PtAu3 [Pmm2, #25], neutral C interstitial defect (C_i), Pt-rich case, periodic cell with 32 atoms; r2SCAN+rVV10; defect formation energy 2.66 eV
Pb3CdSn2Te6 [Pm]; TM; density of states within about 0.4 eV of the Fermi level 0.103 states/eV per atom
Ti3Rh2Au [P4/mmm], Zr substituting for Ti (next to 8 Rh and 4 Ti), 1 in 12; DFT (PBEsol); substitution energy 0.42 eV
Ca2LaAl9 [R-3m, #166], Sr-on-Ca substitution (SrCa), sublattice concentration 1/8; r2SCAN meta-GGA; substitution energy 0.28 eV
Cd2OS [I-42d, #122]; r2SCANh; calculated band gap 1.25 eV
VRh8 (110) surface [I4/mmm, #139], 11.3 Å thick film; r2SCAN meta-GGA; mean distance to the nearest neighbour 2.602 Å; distance between the film's outermost nuclei 9.289 Å; shortest distance between two atoms 2.572 Å
Sc5TiIn6 (001) surface [Immm, #71], 6.6 Å thick film; HSE06 hybrid DFT; net moment 0.24 μB/atom
SrYO2I [I4mm, #107]; MACE-MPA-0+D3(BJ) (machine-learned potential); volume 22.2 Å³/atom